First-principles data

Formula & Symmetry & Method & Result \\
\hline
TaZn5 & Cmmm & DFT (r2SCAN) & optical reflectivity R at 450 nm 47 %; optical reflectivity R at 550 nm 49 %; optical reflectivity R at 633 nm 50 %; optical reflectivity R at 650 nm 50 % \\
trigonal NaCaPuCl6 & P-31c & r2SCAN+U & electron occupation of the 6d subshell per plutonium atom 1.8; electron occupation of the 5f subshell per plutonium atom 5.2; plutonium 5f band centre (filled states only, valence band top at zero) -0.56 eV; electron occupation of the 3p subshell per chlorine atom 5.5; chlorine 3p band centre (filled states only, valence band top at zero) -2.73 eV \\
AgPd$_5$ & Pmmn, #59 & DFT (r2SCAN) & calculated VBM–CBM gap 0.00 eV \\
Cl$_6$LaNp & P$\bar{6}$, #174 & r2SCAN+U & ΔE$_f$ -2.62 eV per atom \\
Pb$_2$ZrTiO$_6$ (PZT 50/50) & Cm, #8 & DFT (r2SCAN) & elastic tensor component C$_{11}$ 146 GPa; elastic tensor component C$_{12}$ 55.4 GPa; elastic tensor component C$_{13}$ 99.0 GPa; elastic tensor component C$_{22}$ 228 GPa; elastic tensor component C$_{23}$ 95.9 GPa; elastic tensor component C$_{33}$ 216 GPa \\
SrMnO2Br & Cmcm & hybrid DFT (HSE06) & calculated VBM–CBM gap 4.88 eV \\
tetragonal K2NaScF6 & I4/m & DFT (r2SCAN) & density of states effective mass for electrons 26 m0; effective density of states in the conduction band at 300 K 3.4e+21 cm⁻³; energy separation to the next conduction band 0.00 eV; hole eff. mass 7.2 m0; hole density-of-states effective mass 19 m0; 300 K effective density of valence-band states N$_V$ 2.1e+21 cm⁻³ \\
Ca3LaB24 & Cmmm & DFT (r2SCAN) & optical reflectivity R at 450 nm 31 %; optical reflectivity R at 550 nm 27 %; optical reflectivity R at 633 nm 22 %; optical reflectivity R at 650 nm 21 % \\